First-principles data

[PET-OMAD-S (machine-learned potential)] INa in Fm3̄m (remark: doubtful: it includes the strain energy of another functional's geometry): ΔH_f = -1.38 eV/atom; vs expt.: formation enthalpy -288 kJ/mol (298 K)
[PET-MAD-S 1.6 (machine-learned potential)] MoAl2B2 in Imm2: ΔH_f = 0.04 eV/atom